Calculated properties

r2SCAN+rVV10 gives magnesium fluoride (110) with an argon (110) overlayer a work of separation of 0.0809 J m⁻², a shortest interatomic distance across the interface of 3.22 Å and an interface dipole potential of -0.0863 eV.
r2SCAN+rVV10 predicts that rhombohedral germanium telluride (11-20) with a lead (110) overlayer (remark: this method failed a lab check: work of separation) has a work of separation of 0.622 J m⁻².
r2SCAN+rVV10 gives germanium (110) with a lanthanum chromite (100) overlayer a work of separation of 1.52 J m⁻², a shortest interatomic distance across the interface of 1.89 Å and an interface dipole potential of -1.33 eV.
r2SCAN+rVV10 predicts that I4/mmm In(101) on P-6m2 MoP(10-11) has a work of separation of 2.35 J m⁻², a shortest interatomic distance across the interface of 2.79 Å and a contact potential difference (CPD) of -0.426 eV.